DFT results

At the r²SCAN+rVV10 level, a carbon substitutional on boron in NiCr2B2 (space group P4/mbm, No. 127) (1 in 16) shows a substitution energy of 1.4 eV.
According to DFT (r2SCAN), a (110)-oriented film of AgRhTi4 (about 8 Å thick) (remark: doubtful: the cells may be in different spin or electronic states, so their differences needn't come from the stated change) has a density of states within about 0.2 eV of the Fermi level of 1.122 states/eV per atom.
At the r²SCAN+D3(BJ)-ATM level, a neutral Hg-on-Cd antisite in CdHg2ZnTe4 (space group P-42m) (32-atom cell, from the pure elements) shows a defect formation energy of 0.7 eV.
At the hybrid DFT (HSE06) level, a (11-20) slab of Al2PtSr (space group R-3m, No. 166) (10.8 Å film) shows a work function of 3.7 eV.
According to DFT (PBEsol), a (11-20) slab of CrN2 (space group P-6m2, No. 187) (5.4 Å film) has a surface energy of 3.1 J/m².
According to hybrid DFT (HSE06), a (110) slab of AuPdLaCa (space group F-43m, No. 216) (5.1 Å film) has a work function of 2.6 eV.
At the DFT (r2SCAN) level, a zirconium substitutional on lanthanum in Al6IrLa (space group P4/mmm, No. 123) (1 in 4) shows a lattice constant a of 4.221 Å, a lattice constant c of 8.529 Å, a mean distance from the doped site to its 16 nearest neighbours of 3.358 Å and a change in volume per atom of -2.017 %.
At the DFT (r2SCAN) level, a (101) slab of In2Ir (space group I4/mcm, No. 140) (6.4 Å film) shows a density of states within about 0.2 eV of the Fermi level of 0.470 states/eV per atom.